Calculated properties

formula  symmetry  method  result
LaNiIrGe2  P4/nmm  r2SCAN  unscreened Drude plasma energy 3.77 eV; unscreened plasma energy (minimum over polarisation directions) 2.17 eV; lowest volume plasmon energy Ep 15.59 eV; solar absorptance of an opaque sample 48 %; daylight transmittance of a 10 nm film 26 %; spectral width of the hyperbolic regime 0.00 eV
cubic In1 Mg1 Pd2  Fm3̄m, No. 225  r2SCAN  unscreened Drude plasma energy 8.02 eV; lowest volume plasmon energy Ep 12.30 eV; plasmonic figure of merit −ε′/ε″ at 633 nm 2.3; solar absorptance of an opaque sample 24 %; daylight transmittance of a 10 nm film 61 %; average interband ε₂ between 800 and 2500 nm 2.3
tetragonal Al1 Pd1 Ti2  P4/mmm, No. 123  r2SCAN  unscreened Drude plasma energy 4.39 eV; unscreened plasma energy (minimum over polarisation directions) 3.51 eV; lowest volume plasmon energy Ep 15.53 eV; plasmonic figure of merit −ε′/ε″ at 633 nm 0.12; solar absorptance of an opaque sample 41 %; daylight transmittance of a 10 nm film 30 %
orthorhombic In2 Pd5 Rh1  Pbam, No. 55  r2SCAN  unscreened Drude plasma energy 3.83 eV; unscreened plasma energy (minimum over polarisation directions) 3.57 eV; plasmonic figure of merit −ε′/ε″ at 633 nm 0.45; solar absorptance of an opaque sample 34 %; daylight transmittance of a 10 nm film 21 %; spectral width of the hyperbolic regime 0.00 eV
orthorhombic Nb6 Sn1 V1  Cmmm, No. 65  r2SCAN  unscreened Drude plasma energy 3.40 eV; unscreened plasma energy (minimum over polarisation directions) 3.06 eV; lowest volume plasmon energy Ep 20.57 eV; plasmonic figure of merit −ε′/ε″ at 633 nm 0.12; solar absorptance of an opaque sample 37 %; daylight transmittance of a 10 nm film 18 %
orthorhombic C4 Rh1 Sc3  Immm, No. 71  r2SCAN  unscreened Drude plasma energy 3.52 eV; unscreened plasma energy (minimum over polarisation directions) 1.47 eV; lowest volume plasmon energy Ep 12.76 eV; solar absorptance of an opaque sample 55 %; daylight transmittance of a 10 nm film 28 %; spectral width of the hyperbolic regime 0.51 eV
monoclinic In8 Sn3  C2/m, No. 12  r2SCAN  unscreened Drude plasma energy 8.64 eV; unscreened plasma energy (minimum over polarisation directions) 8.51 eV; lowest volume plasmon energy Ep 11.62 eV; plasmonic figure of merit −ε′/ε″ at 633 nm 1.6; solar absorptance of an opaque sample 13 %; daylight transmittance of a 10 nm film 12 %
trigonal As1 C1 N1 Ti3  P3̄m1, No. 164  r2SCAN  unscreened Drude plasma energy 3.01 eV; unscreened plasma energy (minimum over polarisation directions) 2.65 eV; lowest volume plasmon energy Ep 17.37 eV; plasmonic figure of merit −ε′/ε″ at 633 nm 0.23; solar absorptance of an opaque sample 40 %; daylight transmittance of a 10 nm film 27 %
cubic Al1 Ga1 Ge1  F4̄3m, No. 216  r2SCAN  unscreened Drude plasma energy 3.62 eV; lowest volume plasmon energy Ep 14.76 eV; plasmonic figure of merit −ε′/ε″ at 633 nm 2.1; solar absorptance of an opaque sample 12 %; daylight transmittance of a 10 nm film 17 %; average interband ε₂ between 800 and 2500 nm 135
CrB-type ThCo  -  r2SCAN  unscreened Drude plasma energy 5.41 eV; unscreened plasma energy (minimum over polarisation directions) 4.02 eV; lowest volume plasmon energy Ep 13.60 eV; plasmonic figure of merit −ε′/ε″ at 633 nm 0.02; solar absorptance of an opaque sample 37 %; daylight transmittance of a 10 nm film 15 %
rhombohedral Cu6 Ga1  R3̄, No. 148  r2SCAN  unscreened Drude plasma energy 8.15 eV; unscreened plasma energy (minimum over polarisation directions) 8.00 eV; lowest volume plasmon energy Ep 14.24 eV; plasmonic figure of merit −ε′/ε″ at 633 nm 2.2; solar absorptance of an opaque sample 20 %; daylight transmittance of a 10 nm film 43 %
orthorhombic Cu1 Hf1 Sn1 Zn1  Pmmm, No. 47  r2SCAN  unscreened Drude plasma energy 5.14 eV; unscreened plasma energy (minimum over polarisation directions) 5.01 eV; lowest volume plasmon energy Ep 15.24 eV; solar absorptance of an opaque sample 46 %; daylight transmittance of a 10 nm film 21 %; spectral width of the hyperbolic regime 0.00 eV
YRuCuSi2  I-4m2  r2SCAN  unscreened Drude plasma energy 3.77 eV; unscreened plasma energy (minimum over polarisation directions) 3.61 eV; lowest volume plasmon energy Ep 16.71 eV; plasmonic figure of merit −ε′/ε″ at 633 nm 0.13; solar absorptance of an opaque sample 42 %; daylight transmittance of a 10 nm film 34 %
cubic C3 N1 Ta4  Pm3̄m, No. 221  r2SCAN  unscreened Drude plasma energy 8.56 eV; plasmonic figure of merit −ε′/ε″ at 633 nm 2.3; solar absorptance of an opaque sample 22 %; daylight transmittance of a 10 nm film 44 %; average interband ε₂ between 800 and 2500 nm 26
orthorhombic Au2 In5 Sr1  Immm, No. 71  r2SCAN  unscreened Drude plasma energy 4.88 eV; unscreened plasma energy (minimum over polarisation directions) 4.47 eV; lowest volume plasmon energy Ep 11.00 eV; plasmonic figure of merit −ε′/ε″ at 633 nm 0.62; solar absorptance of an opaque sample 29 %; daylight transmittance of a 10 nm film 16 %
tetragonal Fe1 Mo1 V2  P4/mmm, No. 123  r2SCAN  unscreened Drude plasma energy 5.63 eV; unscreened plasma energy (minimum over polarisation directions) 5.57 eV; lowest volume plasmon energy Ep 10.86 eV; solar absorptance of an opaque sample 38 %; daylight transmittance of a 10 nm film 13 %; spectral width of the hyperbolic regime 0.00 eV
orthorhombic Ir1 Rh5 Sc6  Cmmm, No. 65  r2SCAN  unscreened Drude plasma energy 4.03 eV; unscreened plasma energy (minimum over polarisation directions) 3.95 eV; lowest volume plasmon energy Ep 11.09 eV; plasmonic figure of merit −ε′/ε″ at 633 nm 0.67; solar absorptance of an opaque sample 40 %; daylight transmittance of a 10 nm film 46 %
YMgPd  P-62m  r2SCAN  unscreened Drude plasma energy 3.39 eV; unscreened plasma energy (minimum over polarisation directions) 2.82 eV; lowest volume plasmon energy Ep 11.77 eV; plasmonic figure of merit −ε′/ε″ at 633 nm 0.57; solar absorptance of an opaque sample 35 %; daylight transmittance of a 10 nm film 35 %
orthorhombic In1 La1  Pmma, No. 51  r2SCAN  unscreened Drude plasma energy 2.27 eV; unscreened plasma energy (minimum over polarisation directions) 2.18 eV; lowest volume plasmon energy Ep 11.45 eV; plasmonic figure of merit −ε′/ε″ at 633 nm 0.12; solar absorptance of an opaque sample 39 %; daylight transmittance of a 10 nm film 21 %
orthorhombic In5 La3  Cmcm, No. 63  r2SCAN  unscreened Drude plasma energy 2.25 eV; unscreened plasma energy (minimum over polarisation directions) 2.01 eV; lowest volume plasmon energy Ep 11.60 eV; plasmonic figure of merit −ε′/ε″ at 633 nm 0.10; solar absorptance of an opaque sample 44 %; daylight transmittance of a 10 nm film 27 %
ScNi2Ge  Cmcm  r2SCAN  unscreened Drude plasma energy 3.60 eV; unscreened plasma energy (minimum over polarisation directions) 2.40 eV; lowest volume plasmon energy Ep 17.20 eV; solar absorptance of an opaque sample 44 %; daylight transmittance of a 10 nm film 24 %; spectral width of the hyperbolic regime 0.00 eV
Ti2NiZn  P4mm  r2SCAN  unscreened Drude plasma energy 4.05 eV; unscreened plasma energy (minimum over polarisation directions) 3.12 eV; lowest volume plasmon energy Ep 14.85 eV; solar absorptance of an opaque sample 43 %; daylight transmittance of a 10 nm film 16 %; spectral width of the hyperbolic regime 0.00 eV
monoclinic B1 C1 Ta4  P2/m, No. 10  r2SCAN  unscreened Drude plasma energy 4.13 eV; unscreened plasma energy (minimum over polarisation directions) 3.89 eV; lowest volume plasmon energy Ep 21.92 eV; solar absorptance of an opaque sample 47 %; daylight transmittance of a 10 nm film 22 %; spectral width of the hyperbolic regime 0.00 eV
orthorhombic As1 Cu2 Se2 Te1  Cmc2₁, No. 36  r2SCAN  unscreened Drude plasma energy 2.25 eV; unscreened plasma energy (minimum over polarisation directions) 1.91 eV; lowest volume plasmon energy Ep 17.19 eV; solar absorptance of an opaque sample 62 %; daylight transmittance of a 10 nm film 34 %; spectral width of the hyperbolic regime 0.00 eV